A germanium-for-aluminum substitution complexed with a germanium-for-aluminum substitution in α-Al2O3 (space group R-3c) (charge -1, spin 1/2, about C1 symmetry, nucleus: O with 3 Al at 1.81 to 1.97 Å and 1 Ge at 1.97 Å, 1.97 Å from the atom with the most spin) was studied in HSE06 hybrid DFT (remark: this charge is never the stable one), where its isotropic part of the ¹⁷O hyperfine tensor equals -112 MHz, its uniaxial hyperfine constant b of the oxygen-17 nucleus (A∥ = a + 2b) equals -18.2 MHz, its eQV_zz/h at the ¹⁷O nucleus equals 2.40 MHz, its EFG asymmetry parameter η equals 0.50, its atomic spin population (Voronoi partitioning) equals 0.109 electrons and its atomic s spin population ρs (PAW sphere) equals 0.012 electrons.
Ag(C2O4)2(H2O)³⁻ (aq) (tetrahedral, singlet, ligand bound by 3 carboxyl O; ligand, in any protonation state: oxalate) was studied in ωB97M-V/SMD//B3LYP-D4 with 12 explicit outer waters, where its total intrinsic atomic orbital (IAO) charge on the outer waters equals -0.67 e.
Within r2SCAN + T-matrix and Boltzmann transport, interstitial P in β-Ga2O3 (space group C2/m) (charge +5, no free-carrier scattering, 1e20 defects/cm³, averaged over directions) (remark: this method missed its lab check on dopants that give free carriers; the defect's scattering is probably a little low; rough, as a distortion around the defect is nearly unstable) is found to have a phonon thermal conductivity kph at 300 K for a Casimir length of 20 nm of 3.90 W/(m K), a phonon thermal conductivity kph at 300 K for a Casimir length of 100 nm of 5.21 W/(m K) and a phonon thermal conductivity kph at 300 K for a Casimir length of 1000 nm of 6.81 W/(m K).
gaseous MgCp2(OH2) (name: aquabis(cyclopentadienyl)magnesium) was studied in r2SCAN-D4//ωB97X-D3(BJ) (remark: not checked against measurements; more diffuse functions might bind the anion more), where its adiabatic electron affinity (AEA) for forming the rearranged anion equals 0.21 eV and its vertical detachment energy (VDE) of the structurally rearranged anion equals 0.24 eV.